Computed values

an O vacancy near the interface of amorphous Al2O3 on amorphous SiO2, 4.7 Å into the amorphous SiO2 from interface 1, at a site bonded to 2 Si
functional: HSE06 hybrid DFT
remark: one site in one model; a metastable level; a lower state of another sort isn't counted; this method missed its lab check
+2/+1 CTL referenced to the VBM of amorphous Al₂O₃: 3.60 eV
depth of the (+2/+1) defect level below the conduction band edge of amorphous Al₂O₃: 1.84 eV
+2/+1 CTL referenced to the VBM of amorphous SiO₂: 4.11 eV
depth of the (+2/+1) defect level below the conduction band edge of amorphous SiO₂: 3.36 eV
+1/0 CTL referenced to the VBM of amorphous Al₂O₃: 0.75 eV
depth of the (+1/0) defect level below the conduction band edge of amorphous Al₂O₃: 4.69 eV